Calculated properties

1. Mo2Co3Al in Cmmm, at 6 GPa: EAM (force field) (remark: doubtful: it relaxed to a cell whose proportions differ from the given one's by over 8%) volume 13.1 Å³ per atom
2. BaCaPBr in R-3m, no. 166: DFT-r2SCAN elastic constant C33 18.27 GPa, elastic constant C44 20.58 GPa, Poisson's ratio (Hill average) 0.284, longitudinal speed of sound in a polycrystal 3.351 km/s, transverse speed of sound in a polycrystal 1.841 km/s, elastic Debye temperature 188.4 K
3. ZrPo in P6_3/mmc, no. 194, +0.5% axial strain in the [1-100] direction: PET-MAD-S 1.6 (machine-learned potential) (remark: without LO-TO splitting) highest zone-center phonon frequency 166 cm⁻¹
4. Ta2Co2AlAs in I-42d, no. 122: DFT-HSE06 density 10.71 g/cm³, mean distance to the nearest neighbour 2.438 Å, lattice constant a 5.641 Å, lattice constant c 11.34 Å, mean distance from the As site to its 4 nearest neighbours 2.421 Å
5. Eu3Bi2 in R-3c, no. 167: DFT-PBEsol net magnetic moment 4.20 μB per atom
6. In4NAs2Sb in R3m: TASK density of states within about 0.2 eV of the Fermi level 0.098 states/eV per atom
7. Ag3CrH6 in C2/m: DFT-HSE06 largest spin moment on one atom 3.034 μB
8. Ti6CrWFe4 in I4/mmm, no. 139: DFT-r2SCAN volume 13.5 Å³ per atom
9. ScAl6GaN8 in P3m1, no. 156, uniaxial strain ∥ [0001]: +3.6%, transverse dimensions constant: DFT-r2SCAN onset of strong absorption (10 per μm) 4.108 eV, reflectance at 589 nm 14.82 %, refractive index at 589 nm 2.252, extinction coefficient at 589 nm 0.000, refractive index at 193 nm 2.722, extinction coefficient at 193 nm 0.780
10. VBr3 in C2/m: rVV10 net magnetic moment 0.50 μB per atom
11. Co3CuAl3 in R3m, no. 160, +1.5% axial strain in the [0001] direction: DFT-HSE06 density of states within about 0.2 eV of the Fermi level 0.332 states/eV per atom, spin polarisation near the Fermi level -28.95 %, largest spin moment on one atom 2.077 μB
12. ZnInGaSe3Te in P1, +2.4% uniaxial strain along [100], other dimensions held: revM06 calculated smallest direct gap 3.365 eV